Simulation summary

| Crystal | Space group | System | Functional | Remark | Result |
|---|---|---|---|---|---|
| splitting of adsorbed cyclo[CH(SiH)CHCHCHCH] into adsorbed Cp and adsorbed SiH on the Si/Ti-terminated (0001) facet of Ti₅Si₃ | - | - | r2SCAN+rVV10//rev-vdW-DF2 | the same calculation in rev-vdW-DF2 missed its lab check; run without spin, with rev-vdW-DF2's change with spin added; the program warned about an electronic state | transition-state energy relative to the adsorbed reactant 0.31 eV |
| fluorinated monoclinic HfO₂(001) surface with 7.6 bridging F atoms per nm² | - | F atom (bonded to N; one of 3 alike) of intact adsorbed NF3, adsorption density 0.95 nm⁻² | HSE06 ΔSCF on r2SCAN+rVV10 geometries | not checked against measurements; one of several forms of this termination; the surface is metastable, as it has a lower form; at best metastable, as a reacted form is lower; less sure, as electrons probably drifted into a level that the hole pulls down | F 1s binding energy minus that of F bonded to N in gaseous NF₃ -0.41 eV |
| 4H-SiC | - | Si_C–P_C pair, 4H polytype, charge +1, Cs symmetry, local vibrational mode: the 2nd highest of 3, in a phonon gap | r2SCAN meta-GGA | its lab check passed, but had no case like this | harmonic wavenumber ν̃ 678 cm-1; harmonic frequency with the defect's ²⁸Si replaced by ³⁰Si 668 cm-1 |
| Al(CH₃)₃ on the CH₃CH(CH₃)O-modified Al₃Ti(110) slab (aluminum termination, initial CH₃CH(CH₃)O surface density 3.6 per nm²) | - | cell cross-section 1.4 nm^2 | rev-vdW-DF2 | this method missed its lab check on clean surfaces; an adsorbed state may be short-lived; it binds differently on the clean surface | ΔΔE_ads vs. clean surface (positive = weaker binding) 0.55 eV |
| TaN | Fm3̄m | unsupported 0.64-nm-thick nanosheet with (111) faces, made, 5 atomic layers thick, Ta-terminated top and bottom, current in the [12̄1] direction at 300 K | r2SCAN meta-GGA | not checked against measurements | conductance per unit width in the ballistic limit 5.75 G₀/nm; ballistic conductance per unit cross-sectional area 0.701 ×10¹⁵ S/m²; ballistic conductance per unit area relative to bulk 0.424; conductivity ratio σ/σ_bulk assuming equal, constant relaxation times 0.198 |
| SiH2(NHtBu)2 adsorbed on bare TiN(111), ending in Ti | - | molecular adsorption, coverage 0.68 nm⁻² | vdW-DF2 | at best metastable, as a reacted form is lower in r2SCAN+rVV10 | length of the shortest adsorbate-to-surface Si-Ti bond 2.60 angstrom |
| amorphous In-Ga-Zn-O (In:Ga:Zn = 4:1:1) | - | O atom (bonded to 2 In and 1 Ga; 2.68 Å from the defect) at interstitial H (charge -1; as a hydroxyl; nearest metals In at 2.4 Å, Ga at 2.5 Å, In at 2.5 Å, In at 2.6 Å and Zn at 2.7 Å) | LAK on r2SCAN geometries | such values missed their lab check; a learned potential made the glass; it may ionize in a larger cell; metals trap two of the electrons, and in HSE06 such forms are almost never as stable as charge +1; includes a lasting rearrangement of the glass | nuclear quadrupole coupling constant C_Q of ¹⁷O 3.87 MHz |
| the gas-phase silylation Mo(CH2CHCH2)Cp(CO)2 + Si2Cl6 → Mo(SiCl3)Cp(CO)2 + SiCl3CH2CHCH2 | - | - | ωB97X-D3(BJ) | - | activation entropy ΔS‡ at 298 K and 1 bar for the singlet pathway from isolated reactants -198.1 J/(mol K); zero-point energy of the singlet transition state relative to the separated reactants -0.5 kJ mol⁻¹ |
| amorphous gallium zinc oxide with an atomic Ga:Zn ratio of 1:2 | - | Zn atom (bonded to 5 O; 3.97 Å from the defect) at an O vacancy (charge 0; the missing O was bonded to 3 Ga; nearest metals Ga at 1.4 Å, Ga at 1.7 Å, Ga at 2.4 Å, Zn at 3.4 Å and Zn at 3.7 Å) | r2SCAN meta-GGA | not checked against measurements; a learned potential made the glass; includes a lasting rearrangement of the glass; with the core hole its sign may differ | Zn 1s binding energy shift in the initial-state approximation, relative to the Zn mean in the pristine film 0.10 eV; defect-induced initial-state shift in the Zn 1s binding energy of the same atom 0.04 eV |
| Si(100)-(2×1), with one Br on each dimer atom | - | etch step (*Si)2SiBr2 → the surface without it + SiBr2(g) (SiBr2 leaving; once the site has reacted with 1 Br2), 1.18 nm² cell | RPBE//r2SCAN+rVV10 | not checked against measurements; includes the strain of a crowded layer; one ligand starts as a bridge to another atom; other bonds change too | ΔE_rxn before desorption of the products -1.10 eV |
| ordered Hf₀.₅Zr₀.₅O₂ | Pc | Y_Zr–F_O pair, polar orthorhombic, layer-by-layer Hf/Zr ordering on (001), defect charge +1, total spin 1/2, O site (nearest neighbors: 1 Hf + 2 Zr, avg. 2.11 Å), defect point group ≈ C1 | PBEsol on HSE06 geometries | a lower, rearranged state exists | total spin population on the F atoms 0.00 electrons; total spin population on the Hf atoms -0.02 electrons; total spin population on the O atoms 1.03 electrons; total spin population on the Y atoms 0.00 electrons; total spin population on the Zr atoms -0.01 electrons |
| gaseous Sc(NH2)(OiPr)2 | - | name: amidodiisopropoxoscandium | ωB97X-D3(BJ) | - | Hirshfeld partial charge on scandium 0.76 e; Hirshfeld charge on the NH2 ligand -0.25 e; Hirshfeld charge on each isopropoxo ligand -0.25 e |